Formula  System  Method  Remark  ΔE_el(separated reactants → product complex) [kJ/mol]
Al-O bond scission in Al(OH)2(H2O)-OSi(OH)3 (Al silicate cluster model) by aqueous HF in the presence of H3O⁺  3 additional explicit water molecules, 1 M preassociated etchant, incoming ligand binds to the metal first  ωB97M-V/SMD//B3LYP-D4  this method missed its lab check; includes the metal's uptake of water; the metal may hold too few waters; forms with a further bridge, which can be much lower, were left out  -158.5
cleavage of the Ge–O bond by aqueous F⁻ in the Ge(OH)3-OGe(OH)3 cluster model of GeO2  with 4 extra explicit water molecules and 1 M etchant, via an associative route  ωB97M-V/SMD//B3LYP-D4  this method missed its lab check  -91.4
reaction in water in which HF, acting with H3PO4, cleaves the Si–O bond of a Si(OH)F2-OSi(OH)3 cluster used to model SiO2  reactants plus 3 explicit H2O, preformed etchant complex conc. 1 M, associative mechanism  ωB97M-V/SMD//B3LYP-D4  this method missed its lab check  -47.9
the aqueous oxidation of the Si-P bond of Si(OH)3-PH2 (a cluster model of phosphorus-doped silicon) by peracetic acid  3 further explicit waters, etchant at 1 mol/L, multistep oxidation  ωB97M-V/SMD//B3LYP-D4  this method missed its lab check  -477.6
Si–Ge bond cleavage in Si(OH)2F-GeH3 (a cluster model of SiGe) by HF in aqueous solution  with 3 extra explicit water molecules and 1 M etchant, via an associative route  ωB97M-V/SMD//B3LYP-D4  this method missed its lab check  -144.3
aqueous TaO(OH)2-OTaO(OH)2 + HF + H3O⁺ reaction (Ta–O cleavage, Ta2O5 cluster model)  3 additional explicit water molecules, 1 M preassociated etchant, incoming ligand binds to the metal first  ωB97M-V/SMD//B3LYP-D4  this method missed its lab check; includes the metal's uptake of water; the metal may hold too few waters; forms with a further bridge, which can be much lower, were left out  -200.1
aqueous cleavage of the Si-Si bond of SiF2-Si on an edge of a ten-atom cage cut from silicon and capped with H, as on a (100) face (a cluster model of silicon) by acid hydrolysis with H3O⁺  with 3 extra explicit water molecules and 1 M etchant, via an associative route  ωB97M-V/SMD//B3LYP-D4  this method missed its lab check; probably too high, as the hydronium must stay beside the bond  -110.1
the aqueous cleavage of the Si-N bond of Si(CH3)2(NH2)-NHSiH3 (a cluster model of SiCN) by two HF  3 further explicit waters, etchant at 1 mol/L, its parts already together, associative path  ωB97M-V/SMD//B3LYP-D4  this method missed its lab check  -153.4